Simulation summary

In the lab, CaCr2O4 (phase not stated) shows a density of 4.8 g/cm³ (pycnometry). Calculations on spinel CaCr2O4 with r2SCAN+rVV10 yield a ρ_calc of 4.26 g/cm^3 and a cohesion energy of 5.71 eV atom⁻¹.
With PBE, we obtain for trigonal B7Nb2Ni6 (P-3) a magnetization M of 0.0 μ_B/atom.
Calculations on tetragonal F5Hg4Na (I4/mmm) with r2SCAN yield a magnetization M of 0.0 μ_B/atom.
Calculations on cubic O3ReSr (Pm-3m) with HSE06 yield a volume per atom of 13 Å^3/atom.
Calculations on cubic CuI4Li3 (P-43m) with r2SCAN yield an E_form of -1.1 eV atom⁻¹.
Calculations on triclinic Al3O12V5 (P1) with r2SCAN+U yield a volume per atom of 10 Å^3/atom.
Calculations on orthorhombic C2MoU (Pnma) with PBE yield a ρ_calc of 11.86 g/cm^3, a decomposition energy ΔEd (compound minus competing phases) of -126 meV atom⁻¹, a cohesion energy of 7.40 eV atom⁻¹ and an electronic DOS g(EF) of 0.61 per eV per atom.
Calculations on tetragonal O4TcTl with r2SCAN yield a volume per atom of 18 Å^3/atom.